Computed values

DFT (PBEsol) gives Ir3Mn in Cmcm, #63 a longest Ir–X distance (X = first-shell neighbor) of 2.736 angstrom.

DFT (PBE) gives Co5IrMoTa in Amm2, #38 (+3% biaxial strain in the (001) plane) a longest Ir–X distance (X = first-shell neighbor) of 2.708 angstrom and an out-of-plane strain ε⊥ for the (001) orientation of -2.048 %.

DFT (PBEsol) gives Al4CoIr in Cmmm, #65 (+0.75% uniaxial strain along [100]) a longest Ir–X distance (X = first-shell neighbor) of 2.729 angstrom and a mean ε_trans of -0.192 %.

DFT (PBEsol) predicts that Ir2Se3 in Pbcn, #60 has a longest Ir–X distance (X = first-shell neighbor) of 2.526 angstrom.